trigonal InGa3Se2S2 (P3m1, no. 156), neutral Se antisite on the S site (next to 3 In), 32-atom supercell, referenced to the pure elements by PBE+D3(BJ) → E_f 0.36 eV
Sb6SSe4Te4 (Cm), neutral Sb vacancy (site 1 of 4), 30-atom cell, from the pure elements by rVV10 → E_f 1.60 eV
In2PN (P-4m2), neutral N vacancy, 32-atom cell, from the pure elements by r2SCAN (remark: doubtful: it includes the strain energy of another functional's geometry) → E_f 0.87 eV
monoclinic TaW7N8 (Pm, no. 6), neutral W-site vacancy (site 2 of 7), 32-atom supercell, referenced to the pure elements by AM05 (remark: doubtful: it includes the strain energy of another functional's geometry) → E_f -1.84 eV
orthorhombic RuB2, neutral H interstitial, boron-rich, 24 atoms/cell by LDA (remark: doubtful: it includes the strain energy of another functional's geometry) → E_f 1.06 eV
monoclinic GaAl4As3Sb2 (Cm, no. 8), neutral As antisite on the Al site (next to 2 As and 2 Sb), 30-atom supercell, referenced to the pure elements by PET-MAD-S 1.6 (machine-learned potential) → E_f 1.93 eV
cubic RbMgF3, neutral Rb-site vacancy, 35-atom supercell, referenced to the pure elements by SevenNet-l3i5 (machine-learned potential) → E_f 5.20 eV
cubic PtHg4 (Im-3m, no. 229), neutral Pt-site vacancy, mercury-rich, 25 atoms/cell by TPSS (remark: doubtful: it includes the strain energy of another functional's geometry) → E_f 1.56 eV
B20 NiSi (P2_13, no. 198), neutral Ni-site vacancy, nickel-rich, 32 atoms/cell by PBEsol → E_f 1.20 eV
tetragonal AuTl2 (I4/mcm, no. 140), neutral Au-site vacancy, thallium-rich, 24 atoms/cell by PBEsol → E_f 0.29 eV
monoclinic Sn4GeSeTe4 (Cm, no. 8), neutral Ge antisite on the Te site (site 3 of 4), 30-atom supercell, referenced to the pure elements by MACE-MPA-0 (machine-learned potential) → E_f 1.27 eV
Sn2Ge3Si3 (Pm), neutral Si interstitial, 32-atom cell, from the pure elements by PBEsol (remark: doubtful: it includes the strain energy of another functional's geometry) → E_f 2.44 eV
rhombohedral ScGa2AlO6 (R3, no. 146), neutral Sc-site vacancy, 40-atom supercell, referenced to the pure elements by PET-OMat-S (machine-learned potential) → E_f 12.39 eV
hexagonal ordered Pd2Ge0.5Si0.5 (P-6, no. 174), neutral Ge antisite on the Si site (site 2 of 2), 36-atom supercell, referenced to the pure elements by PBEsol → E_f 0.74 eV
rhombohedral ordered Ge0.4Si0.6 (R3m, no. 160), neutral Si-site vacancy (site 6 of 6), germanium-rich, 40 atoms/cell by PBEsol (remark: doubtful: it includes the strain energy of another functional's geometry) → E_f 2.49 eV
tetragonal Mo2RuCo (P4/mmm, no. 123), neutral Ru antisite on the Co site, 32-atom supercell, referenced to the pure elements by r2SCAN → E_f -0.27 eV
In2Bi (P63/mmc), neutral Bi-on-In antisite (14-fold site), 36-atom cell, In-rich by LDA → E_f 0.06 eV
Hf3ZrO8 (Amm2), neutral O vacancy (site 5 of 6), 24-atom cell, from the pure elements by WC (remark: doubtful: it includes the strain energy of another functional's geometry) → E_f 6.45 eV
trigonal TiSn2Se6 (P-3m1, no. 164), neutral Li interstitial, 36-atom supercell, referenced to the pure elements by PET-OMat-S+D3(BJ) (machine-learned potential) → E_f -1.83 eV
H2CdO2, neutral O-site vacancy in a sheet, 35-atom supercell, referenced to the pure elements by LDA (remark: doubtful: it includes the strain energy of another functional's geometry) → E_f 3.50 eV
1T-TiSe2 (P-3m1), neutral Se vacancy, under -3.6% of biaxial strain in the (0001) plane, 27-atom cell, Ti-rich by rev-vdW-DF2 (remark: doubtful: it includes the strain energy of another functional's geometry) → E_f 0.68 eV
TiMoSe4 (P-6m2), neutral Mo vacancy, 24-atom cell, from the pure elements by PET-MAD-S 1.6 (machine-learned potential) (remark: doubtful: it includes the strain energy of another functional's geometry) → E_f 5.05 eV
trigonal WMoSSe3 (P3m1, no. 156), neutral Se-site vacancy (site 3 of 3), 24-atom supercell, referenced to the pure elements by LDA (remark: doubtful: it includes the strain energy of another functional's geometry) → E_f 3.41 eV
α-NaH2N (Fddd), neutral N interstitial, 32-atom cell, from the pure elements by PBE+D3(BJ) (remark: doubtful: it includes the strain energy of another functional's geometry) → E_f 1.20 eV
cubic MnCr2O4 (F-43m, no. 216), neutral Cr-site vacancy, 28-atom supercell, referenced to the pure elements by PBEsol → E_f 2.55 eV
cubic ordered Ga0.75Al0.25N (P-43m, no. 215), neutral Ga antisite on the Al site, 32-atom supercell, referenced to the pure elements by SevenNet-l3i5 (machine-learned potential) → E_f 1.90 eV
ordered SnSe0.5S1.5, neutral S antisite on the Sn site (next to 4 S and 2 Se) in a sheet, 36-atom supercell, referenced to the pure elements by PET-OMat-S+D3(BJ) (machine-learned potential) → E_f 2.54 eV
CoBi2SnO6 (R3), neutral O vacancy (site 2 of 2), 30-atom cell, from the pure elements by PBEsol → E_f 3.70 eV
NbWS3Se, neutral Nb vacancy in a sheet, 36-atom cell, from the pure elements by LDA (remark: doubtful: it includes the strain energy of another functional's geometry) → E_f 7.11 eV
Al (Fm-3m), neutral C interstitial, 36-atom cell, from the pure elements by PET-OMat-S (machine-learned potential) → E_f 1.12 eV
cubic Li3Ag (Fm-3m, no. 225), neutral Ag-site vacancy, silver-rich, 32 atoms/cell by optB86b-vdW (remark: doubtful: it includes the strain energy of another functional's geometry) → E_f 0.94 eV
tetragonal CsOs2O6 (I4_1/amd, no. 141), neutral Os-site vacancy, 36-atom supercell, referenced to the pure elements by PBE (remark: doubtful: it includes the strain energy of another functional's geometry) → E_f 3.53 eV